According to DFT (r2SCAN), the (S<sub>O</sub>–C<sub>O</sub>) defect complex in monoclinic HfO<sub>2</sub> (P2<sub>1</sub>/c) (q = 0, 3-fold and 4-fold coordinated O sites, host O–Hf bond lengths 2.04–2.14 Å and 2.14–2.25 Å, respectively) has a Bader charge of Hf (one atom 4.0 Å from the defect's centre) of 2.62 e and a Bader charge of O (one atom 4.7 Å from the defect's centre) of -1.34 e.